Calculated properties

We ran transition-state theory on rev-vdW-DF2//r2SCAN+rVV10 on the etch step (*O)2SiF2 + Cl(g) → (*O)SiClF2 + *O• (Cl• breaking the Si-O back bond, from the Si side; once the site has reacted with 1 HF) on SiO2(101) (α-cristobalite) with 4.9 F nm⁻² (simulation cell with a 1.63 nm² cross-section parallel to the surface) (remark: r2SCAN+rVV10 missed its lab check on barriers; semilocal DFT tends to lower or remove radicals' barriers; without the halogen atom's spin-orbit coupling) and found that its lg(r/s⁻¹) per free surface site at 25 °C, starting from the gas at a pressure of 1 Torr is -13.0, its lg(r/s⁻¹) per free surface site at 250 °C, starting from the gas at a pressure of 1 Torr is -5.5 and its lg(r/s⁻¹) per free surface site at 600 °C, starting from the gas at a pressure of 1 Torr is -1.5.
We ran HSE06 band edges on the r2SCAN+rVV10 line-up on an MFM capacitor of tetragonal (P4mm) PbZr0.5Ti0.5O3 (001) with its VN(001) top and bottom electrodes shorted (17 cation planes thick, ending in (Zr,Ti)O2, ordered alloy, rock-salt VN strained to fit the film, abrupt single-domain model) (remark: this method missed its lab check; sensitive to spin; carriers spilled into the film in r2SCAN+rVV10, so barriers and fields reflect a pinned band edge, not the interface) and found that its φBn at the interface where P points from the electrode into the film is 0.80 eV, its electron Schottky barrier height with polarization pointing toward the interface is -0.05 eV, its hole Schottky barrier height with polarization pointing away from the interface is 2.74 eV and its Schottky barrier for holes ΦBp (P toward the contact) is 3.59 eV.
When a dangling bond on a twofold-coordinated N atom (two Si neighbors) close to the SiO2/Si3N4 interface (2.8 Å into the amorphous Si3N4 from interface 2, total charge 0, reaction: N-H → bare N + H on a nearby anion) is calculated with r²SCAN (remark: one path at one site in one model; only H's modes are counted; not checked against measurements), the zero-point energy correction to the forward activation energy, with hydrogen is -0.141 eV, the ΔE_ZPE‡ (forward, D) is -0.100 eV, the ΔZPE of the reverse barrier with hydrogen is -0.126 eV, the zero-point energy correction to the reverse barrier for deuterium is -0.089 eV, the ZPE correction to ΔE_rxn with ordinary hydrogen (protium) is -0.014 eV and the zero-point energy correction to the reaction energy, with deuterium is -0.010 eV.
When Se-substituted GaAlAs2 (P-4m2, 6.25% of the As sublattice, dopant concentration 1.4×10²¹ cm⁻³) (ordered-alloy model without spin-orbit coupling, periodic arrangement of neutral dopant atoms, undoped bulk r2SCAN cell dimensions) is calculated with HSE06 on r2SCAN geometries (remark: not checked against measurements), the dopant-induced VB edge shift (host-core reference) is -0.120 eV, the Bloch spectral weight of the VB edge is 97 %, the Se character of the VBM is 2.8 %, the shift of the conduction band minimum on doping, referenced to the host atomic cores is -0.117 eV, the spectral weight retained by the conduction band edge is 98 % and the projection of the CBM state onto Se is 2.9 %.